Calculated properties

Q: What does r2SCAN+rVV10 give for hydroxylated rutile SnO2(110), with 4.7 terminal OH and 4.7 bridging OH per nm², after replacing 0.8 OH per nm² by F (1.29 nm² supercell) (remark: from a provisional projection; sensitive to the slab's thickness)?
A: The F-Sn ICOHP (avg.), added F attached to 1 Sn is -5.07 eV and the ⟨ICOBI⟩(F–Sn), added F, CN_Sn = 1 is 0.47.